Compound & Space group & Case & Method & Remark & Result \\
\hline
MnNi5Fe2 & I4/mmm & - & MACE-MPA-0 (machine-learned potential) & - & volume 11.5 Å^3/atom \\
Ni1 P2 Si1 & Ima2 & - & r2SCAN & - & volume 16.7 Å^3/atom \\
Al1 As2 Cu2 Hf2 Si1 & P4̄m2 & - & HSE06 & - & volume 16.2 Å^3/atom \\
O2 Te1 Y2 & I4/mmm & biaxially strained by -1% in the (110) plane & rSCAN & - & computed E_gap 1.39 eV \\
Mo1 Nb2 Re1 Se8 & P3m1 & - & r2SCAN+rVV10 & - & volume 21.5 Å^3/atom \\
Ni1 P3 Si2 & Cm & ordered Cm structure & MACE-MPA-0 (machine-learned potential) & - & bulk elastic modulus 98 GPa \\
Al1 B1 N1 P1 & C2/m & at 15 GPa & r2SCAN+rVV10 & - & hole eff. mass (directional harmonic avg.) 0.513 mₑ \\
Ag1 Co15 Sn4 & P4/mmm & - & HSE06 & doubtful & volume 14.2 Å^3/atom \\